Computed values

compound	space group	case	method	result
NiRu3Si3Zr2	Amm2	-	r2SCAN	DOS within ~0.4 eV of EF 0.577 states/eV per atom; Hill-averaged shear modulus GH 70.89 GPa; polycrystalline Young's modulus (Hill) 190.8 GPa; Poisson's ratio from the Hill-averaged bulk and shear moduli 0.345; isotropic aggregate VP 6.190 km/s; polycrystalline shear wave velocity 3.009 km/s
As2Ga3In3N4	Cm	V_In^× (next to 3 N), 36-atom cell	TASK	DOS within ~0.4 eV of EF 0.068 states/eV per atom
Ge2HfTa2Zr	I4mm	Zr_Ta^×, 30-atom cell	PBEsol	DOS within ~0.4 eV of EF 0.524 states/eV per atom
CN2O3Ti6	P-1	V_Ti^× (next to 1 C, 2 N and 3 O), 36-atom cell	r²SCAN+rVV10	DOS within ~0.4 eV of EF 0.371 states/eV per atom
Al3As2GaN2	P3m1	P_As (next to 4 Al), 1 in 8	r²SCAN+rVV10	DOS within ~0.4 eV of EF 0.092 states/eV per atom
AlGa3NP3	R3m	V_Ga^× (next to 1 Ga and 3 N), 32-atom cell	PBEsol	DOS within ~0.4 eV of EF 0.149 states/eV per atom
B2CLu	Pbam	-	MS0	DOS within ~0.4 eV of EF 0.175 states/eV per atom
AlCa2Sc2Se6	C2/m	-	PBEsol	DOS within ~0.4 eV of EF 0.344 states/eV per atom; Hill-averaged shear modulus GH 34.00 GPa; polycrystalline Young's modulus (Hill) 83.42 GPa; largest normal-mode wavenumber at the simulation cell's Brillouin-zone center 294.8 cm^-1; excess enthalpy over a mechanical mixture of C2/m Ca2Sc3Se6 and C2/m Ca2Al3Se6 7.518 meV atom⁻¹; Poisson's ratio from the Hill-averaged bulk and shear moduli 0.227